Task: estimate the rev-vdW-DF2 result for O2 adsorbed on Ru(0001) precovered with 1.3 dmpd per nm² (1.59 nm² cell, dmpd: 2,4-dimethylpentadienyl) (remark: an adsorbed state may be short-lived; only a state on top of the layer, and a chemisorbed one may have been missed).
Answer: total net Bader charge summed over the adsorbate atoms -0.22 e, work function change upon adsorption, ΔΦ 0.40 eV and highest unscaled harmonic adsorbate frequency ω_max 1342 cm⁻¹

Q: What does rev-vdW-DF2 give for RhI* on Al/Rh-terminated RhAl(110)?
A: The total net Bader charge summed over the adsorbate atoms is -1.15 e, the ΔΦ_ads at an area of 1.01 nm² per adsorbate is -0.17 eV and the highest unscaled harmonic adsorbate frequency ω_max is 176 cm⁻¹.